pristine amorphous InGaZnO₄ surface, etch step CHF3(g) → CHF2 (on 1 O) + F (on 1 Ga), with the surface's O-Ga parted (CHF3 breaking its C-F bond), simulation cell with a 1.16 nm² cross-section parallel to the surface
functional: transition-state theory on ωB97M-V//r²SCAN+rVV10
remark: not checked against measurements; a lower path may exist; one patch of a glass that a learned potential made
log10(rate/s⁻¹) per free site, from the gas at 1 Torr and 250 °C: -11.5
log10(rate/s⁻¹) per free site, from the gas at 1 Torr and 600 °C: -5.7
base-10 logarithm of the forward rate constant in s⁻¹ at 25 °C, with the adsorbed state as the initial state: -22.8
base-10 logarithm of the forward rate constant in s⁻¹ at 250 °C, with the adsorbed state as the initial state: -7.5
base-10 logarithm of the forward rate constant in s⁻¹ at 600 °C, with the adsorbed state as the initial state: 0.8

reaction Al(C2H5)3* → Al(C2H5)2* + C2H5* on Al-terminated γ-TiAl(110) precovered with 17.5 F per nm², 1.37 nm² of surface per periodic cell
functional: RPBE//rev-vdW-DF2
remark: the surface itself rearranges; the layer has a lower arrangement that the search missed; the barrier may be too high, as the path starts above the reactants' lowest state; the search may have missed a lower arrangement of the layer; may include a further rebuilding of the surface
reaction barrier measured from the adsorbed reactant: 0.90 eV

ZrHfO₄ in Cmmm, Ptᵢ defect
functional: DFT-HSE06
remark: a lower state may be missing; spin-orbit coupling matters here, and is left out; less sure for a partly filled d or f shell; the host's gap may be too narrow; this method missed its lab check
(+2/+4) CTL above the VBM: 2.03 eV
(+2/+4) CTL below the CBM: 3.33 eV
(0/+2) CTL above the VBM: 2.95 eV
(0/+2) CTL below the CBM: 2.40 eV
(-2/0) CTL above the VBM: 4.25 eV
(-2/0) CTL below the CBM: 1.11 eV

low quartz (SiO₂), B(Si)–Mg(Si) complex, energetically preferred configuration in each charge state
functional: DFT-r2SCAN
remark: not checked against measurements
(-2/-1) CTL above the VBM: 2.38 eV
rate of change with pressure of E_T − E_V for the (-1/-2) level: -78 meV/GPa
shift per unit pressure of the (-1/-2) trap depth measured from the conduction band edge, E_C − E_T: 171 meV/GPa

Si in Fd3̄m, interstitial Cl at the perfect screw dislocation, Burgers vector 1/2⟨110⟩, line along ⟨110⟩, core structure: glide set, reconstructed with a double period, one defect per 15.4 Å of line
functional: HSE06 on r²SCAN geometries
remark: the same calculation in r2SCAN missed its lab check
dislocation binding energy of the defect with charge +1, positive if attractive: 2.73 eV

free-standing (001) slab of polar orthorhombic (Pca21) Hf₀.₅Zr₀.₅O₂ with 6 cation layers, polar axis c, Hf and Zr in alternate planes, 1×2 cell, with 2 × (OH⁻ added on the positive face and H⁺ added on the negative face), doped with 1 La for Hf and 1 F for O per 53 Å² cell, dopants in the outermost cation layer at the polarization's positive face
functional: r²SCAN on r²SCAN+rVV10 geometries
remark: the same calculation in r2SCAN+rVV10 missed its lab check; includes a lasting rearrangement of the host with the dopants in the middle; includes a rearrangement of a face with the dopants in the middle
energy change on moving La from the middle of the film to the given site (negative if favorable): -1.534 eV per La

H₂O₂/F⁻ oxidation of the Si-Si bond in the silicon cluster model SiH(SiH₃)(OH)-SiH₃, in water, stepwise oxidation by 1 molar preassociated etchant with 3 added explicit waters
functional: ωB97M-V/SMD//B3LYP-D4
remark: this method missed its lab check; the change with temperature is unreliable
Gibbs free energy of activation ΔG‡ at 80 °C for the greatest climb from the reactants or any previously reached minimum: 81.3 kJ/mol
base-10 logarithm of the per-bond Eyring rate in s⁻¹ at 80 °C and a pre-associated etchant concentration of 1 mol L⁻¹: 0.8

Al₃Sc(111)/WC-type TaN(0001) CSL heterointerface (N-terminated TaN) with interstitial F, 1 solute per 0.87 nm², 1:4 surface unit cell match, twist angle 0°, TaN strain -1.6% and -1.6%
functional: DFT-r2SCAN
remark: not checked against measurements; an idealized interface, with no sites tried inside the TaN; the fracture surfaces are metastable; the conductor would break within itself first
free-surface segregation energy from an interstitial site in bulk Al₃Sc (negative if bound), solute on the TaN fracture surface: -3.44 eV

amorphous Ga-Zn oxide (Ga:Zn = 2:1), Ga atom (bonded to 4 O; 3.05 Å from the defect) at an O vacancy (charge +2; the missing O was bonded to 2 Ga and 1 Zn; nearest metals Ga at 2.0 Å, Ga at 2.4 Å, Zn at 2.9 Å, Ga at 3.0 Å and Zn at 3.7 Å)
functional: DFT-r2SCAN
remark: not checked against measurements; a learned potential made the glass; includes a lasting rearrangement of the glass; without the cell's charged background, about 0.2 eV higher per unit of positive charge; with the core hole its sign may differ
Ga 1s BE shift (initial state only) vs. mean Ga BE of the defect-free film: 0.23 eV
Ga 1s BE shift (initial state only, same atom, defective minus pristine): 0.42 eV

4H-SiC, B(Si)–P(Si) complex, 4H polytype, charge 0, Cs symmetry, local vibrational mode: the 3rd highest of 3 found about its light atoms, in a phonon gap
functional: PBEsol at r²SCAN's lattice
remark: its lab check passed, but had no case like this; the defect has a further local mode, which wasn't calculated
harmonic vibrational frequency: 698 cm-1

AuAl in P21/m, N at a vacancy of Au near Au on Al's site, replacing one 2e Al atom whose nearest neighbor is Au at 2.59 Å, cell with β = 92°
functional: r²SCAN + defect scattering theory
remark: not checked against measurements; may depend on the cell's size; probably only metastable against splitting into two defects
average residual resistivity per at.% over crystal directions, dilute limit: 34.0 μΩ cm per at.%
Δρ_0,a/c in the dilute limit: 55.5 μΩ cm per at.%
dilute-limit defect resistivity per at.% for current along b: 28.8 μΩ cm per at.%
c-axis residual resistivity per atomic percent in the dilute limit: 17.8 μΩ cm per at.%

MgO(111) after surface hydroxylation, with 13.1 OH/nm² in bridging positions, surface O atom (bonded to H and 3 Mg, and to Mg of the adsorbate; 0.1 Å above the adsorbate-free surface's top heavy atom; one of 2 alike) beside the adsorbed product of the step O-Mg(C5H5)* + O3 → O-Mg(C5H5O3)* (earlier: MgCp2 binds at O-H and loses Cp as CpH), adsorption density 1.09 nm⁻²
functional: r²SCAN on r²SCAN+rVV10 geometries
remark: the product may have lower forms
O Bader charge (ground state): -1.49 e
final-state partial charge on O from Bader analysis, including the charge of the core hole: -0.90 e
highest minus lowest initial-state O 1s core-level shift (CLS) among like atoms: 0.22 eV

MoS₂, primary Mo recoil, 2H, 6-fold S-coordinated, 150 atoms at 0 K, r2SCAN+rVV10 cell, knock-on direction ~3° off [101̄0], 65° off a bond direction, 1.4 Å miss distance to the Mo atom 2.8 Å downstream, E_PKA = 51.4 eV, one trajectory
functional: r²SCAN molecular dynamics
ΔE_pot at 6.73 fs (relative to the pristine crystal): 4.66 eV
ΔE_pot at 9.07 fs (relative to the pristine crystal): 7.09 eV
ΔE_pot at 13.93 fs (relative to the pristine crystal): 10.73 eV
ΔE_pot at 20.56 fs (relative to the pristine crystal): 18.89 eV
ΔE_pot at 30.67 fs (relative to the pristine crystal): 22.31 eV
ΔE_pot at 46.7 fs (relative to the pristine crystal): 23.01 eV

hydroxylated rutile SnO2(110), with 4.7 terminal OH and 4.7 bridging OH per nm², reaction O-H* + Ti(NMe2)4 → O-Ti(NMe2)3* + HNMe2 (first ligand exchange), 1.29 nm² cell
functional: r²SCAN+rVV10
remark: not checked against measurements; charge probably enters the slab's conduction band, so it's sensitive to the k-mesh and method; sensitive to the slab's thickness
adsorption energy before reaction (negative if bound): -0.90 eV

C diffusion along the coincidence interface of Cu(111) with β-Si3N4(0001), matched at 9:1 surface cells, rotated by 0°, Si3N4 strained by -0.3% and -0.3%
functional: RPBE
remark: the same calculation in r2SCAN missed its lab check; an idealized interface
E_m of interstitial C along [1̄01]: 1.52 eV
E_m of interstitial C along [12̄1]: 1.52 eV

AlN in P6₃mc, Y_Al at a c-type screw threading dislocation, [0001] Burgers vector, [0001] line, energetically preferred core among those found, defect–defect distance along the line 10.0 Å
functional: DFT-r2SCAN
distance between yttrium and its closest atom in the bulk, charge 0: 2.16 Å
Lowdin charge of Y, bulk defect in charge state 0: 1.02 e
relaxation volume in the bulk, charge state 0: 12.7 Å³

freestanding (001)-oriented rutile GeO₂ (P42/mnm) film 10 cation layers thick, (2×2) surface cell of 78 Å², 4 H₂O adsorbed per side
functional: r²SCAN+rVV10
remark: not checked against measurements
distance between cation planes 1 and 2, counting inward from the surface (average of top and bottom faces): 1.297 Å
distance between cation planes 2 and 3, counting inward from the surface (average of top and bottom faces): 1.515 Å
distance between cation planes 3 and 4, counting inward from the surface (average of top and bottom faces): 1.395 Å
distance between cation planes 4 and 5, counting inward from the surface (average of top and bottom faces): 1.466 Å
distance between cation planes 5 and 6, counting inward from the surface (average of top and bottom faces): 1.414 Å

Ni(111) with a terrace Br coverage of 1.2 nm⁻², etch step *NiBr + *Br → NiBr2(g) (the Ni is an adatom, and takes Br from the terrace), simulation cell with a 0.83 nm² cross-section parallel to the surface
functional: rev-vdW-DF2//r²SCAN+rVV10
remark: not checked against measurements; the open-shell product is less sure
net reaction energy after product desorption: 3.21 eV
desorption energy of the volatile product: 3.36 eV

bare (0001) β-Si₃N₄, surface Si atom (bonded to 3 N, and to I of the adsorbate; 0.2 Å below the adsorbate-free surface's top heavy atom) beside reacted SiH2I2 (split into H2ISi (on N and Si) and I (on Si)), adsorption density 0.67 nm⁻²
functional: r²SCAN on r²SCAN+rVV10 geometries
remark: the surface is metastable, as it has a lower form; other products may be lower
Si Bader charge (ground state): 2.85 e
final-state partial charge on Si from Bader analysis, including the charge of the core hole: 2.31 e

Ti₂CN in I4₁/amd, chromium diffusing by the vacancy mechanism, ordered compound, not a random alloy, X_Ti–V_Ti pair (X = migrating atom)
functional: DFT-r2SCAN
net atomic charge of Cr from Bader analysis, lowest-energy state: 1.46 e
Cr magnetic moment in the lowest-energy configuration: 2.21 μB
relaxation volume in the lowest-energy state: -3.4 Å³
minimum Cr-N distance in the ground state: 2.04 Å
minimum Cr-C distance in the ground state: 2.10 Å

pre-reactive complex for the protonolysis reaction RuF₅ + CH₃CH₂OH → Ru(CH₃CH₂O)F₄ + HF in the gas phase, spin quartet
functional: PBE0-D3(BJ)//ωB97X-D3(BJ)
remark: not checked against measurements
enthalpy relative to the separated reactants at 298 K: -160.4 kJ/mol

adsorbate-free monoclinic HfO₂(1̄11), band of the torsion of CH3 bonded to N (mixed with the skeletal bend at Si bonded to two C, N and O; rock of CH3 bonded to Si; the highest in wavenumber of 3 such; one mode per cell) at the reacting site after the step SiMe2(NMe2)2 → SiMe2(NMe2)* + NMe2*, cell covering 1.3 square nanometres
functional: DFT-PBEsol
remark: not checked against measurements; the product may have lower forms
IR intensity per cell from the dynamic dipole normal to the surface: 0.0 km/mol

Pca2₁ HfO₂ with Y on 6.25% and Ta on 6.25% of the cation sites, Hf₂₈Y₂Ta₂O₆₄ SQS (one configuration), (001) film strained biaxially by 0%, collective polarization reversal with role reversal of polar and spacer layers
functional: DFT (LDA)
remark: not checked against measurements
energy barrier for polarization reversal: 66.6 meV per formula unit
E_reversed − E_initial (dopants fixed in place): -1.7 meV per formula unit
P_s along c (ΔP/2): 56.3 μC/cm2

Mn interstitial in a-HfO₂, charge state +4, averaged over the lowest-energy site in each cell
functional: DFT-r2SCAN
remark: a learned potential made the glass
Bader charge of Mn: 1.96 e
spin moment of the whole cell (N↑ − N↓): 3 μB